| Compound | Symmetry | System | measured | Method | Remark | Result |
|---|---|---|---|---|---|---|
| magnesium cadmium mercury telluride (MgCdHg3Te5) | #44 | - | - | PET-OMat-S (machine-learned potential) | without LO-TO splitting | maximum zone-center phonon frequency (no LO-TO splitting) 250 cm-1 |
| Co-Cu-Ga compound CoCuGa2 | #31 | - | - | PET-OMat-S (machine-learned potential) | - | volume 13.1 Å3/atom |
| chromium titanium vanadium carbide (CrTi2VC4) | #12 | - | - | DFT-PBEsol | - | heat of formation -0.59 eV per atom |
| WSSe | - | isolated sheet | - | DFT-PBE | doubtful | conduction band minimum below the vacuum level 3.34 eV |
| niobium pentoxide (Nb2O5) | #59 | (010) in-plane biaxial strain of +1.5% | - | DFT (LDA) | - | direction-averaged hole mass m_h (harmonic mean) 2.114 m₀; ΔE vs. the undeformed cell 4.913 meV atom⁻¹; avg. in-plane stress (+ = tension) 4.005 GPa |
| barium copper selenide (Ba2CuSe3) | #174 | - | - | DFT-PBEsol | - | N(E) within ~0.2 eV of E_F 0.934 states/eV per atom |
| MgZnNF | #187 | -3% (0001) biaxial strain, out-of-plane dimension fixed | - | SevenNet-0 (machine-learned potential) | without LO-TO splitting | maximum zone-center phonon frequency (no LO-TO splitting) 479 cm-1 |
| thallium lead chromium fluoride (TlPbCr2F9) | #15 | - | - | PBE+U | - | largest on-site spin moment 2.910 μ_B |
| HgZnSSe | #156 | - | - | Stillinger-Weber (force field) | - | bulk modulus B_0 71 GPa |
| lithium carbide (LiC12) | - | isolated sheet | - | DFT-PBEsol | - | lattice parameter a 4.284 Å; nearest-neighbor distance averaged over all atoms 1.499 Å; height difference Δz between the highest and lowest atoms 3.737 Å |
| erbium niobate (ErNbO4) | #119 | - | - | DFT-PBEsol | - | spin polarization near the Fermi level -100 %; largest on-site spin moment 2.854 μ_B |
| lithium manganese zirconium fluoride (Li2MnZrF8) | #82 | - | a = 5.052, c = 10.327 Å (Li2CaUF8 type, tetragonal) | PBE+U | - | lattice parameter a 5.104 Å; unit cell dimension c 10.43 Å |